According to DFT (PBE), cubic Laves phase W2Zr (-3.6% equibiaxial strain in (001), other strain components zero) (remark: without LO-TO splitting) has a top zone-centre optical mode of 297 cm-1.
According to DFT (PBEsol), AuCu3-type Sn3Y (under uniaxial strain of -3.6% in the [111] direction) (remark: doubtful) has a N(E) within ~0.2 eV of E_F of 0.481 states/eV per atom.
According to DFT (PBEsol), Ba2NF (P-3m1, No. 164) (+4.5% equibiaxial strain in (0001), other strain components zero) has a harmonic average of the effective mass of holes over crystal directions of 2.461 m₀ and an average in-plane stress (tensile positive) of 5.126 GPa.
At the PBEsol+D3(BJ) level, α-HAlO2 shows a ΔE_f of -2.42 eV/atom. Experiment gives it a formation enthalpy of -2000 kJ/mol for Al2O3(H2O) (diaspore, 298 K).